{"compound": "La2Pt4ZnAl3", "space_group": "P-4m2", "method": "r2SCAN", "EFG tensor eigenvalue Vzz for La [×10²¹ V/m²]": -5.18, "ηQ(La)": 0.55, "absolute value of eQV_zz/h at the lanthanum nucleus [MHz]": 25.8, "highest pure quadrupole resonance frequency of lanthanum [MHz]": 5.36, "EFG tensor eigenvalue Vzz for Zn [×10²¹ V/m²]": 3.10, "ηQ(Zn)": 0.00}
{"compound": "Sr2LaSbO6", "space_group": "R-3", "method": "r2SCAN", "EFG tensor eigenvalue Vzz for O [×10²¹ V/m²]": 6.56, "ηQ(O)": 0.36, "absolute value of eQV_zz/h at the oxygen nucleus [MHz]": 4.06, "highest pure quadrupole resonance frequency of oxygen [MHz]": 1.19}
{"compound": "YCoCuGe₂", "space_group": "I4̄m2, no. 119", "method": "r2SCAN", "EFG tensor eigenvalue Vzz for Y [×10²¹ V/m²]": 0.12, "ηQ(Y)": 0.00, "EFG tensor eigenvalue Vzz for Co [×10²¹ V/m²]": -3.45, "ηQ(Co)": 0.00, "absolute value of eQV_zz/h at the cobalt nucleus [MHz]": 35.1, "highest pure quadrupole resonance frequency of cobalt [MHz]": 7.51}
{"compound": "Ni₃FeTe₄", "space_group": "P4̄3m, no. 215", "method": "r2SCAN", "EFG tensor eigenvalue Vzz for Ni [×10²¹ V/m²]": -1.22, "ηQ(Ni)": 0.00, "absolute value of eQV_zz/h at the nickel nucleus [MHz]": 4.78, "highest pure quadrupole resonance frequency of nickel [MHz]": 2.39, "EFG tensor eigenvalue Vzz for Fe [×10²¹ V/m²]": -0.21, "ηQ(Fe)": 0.00}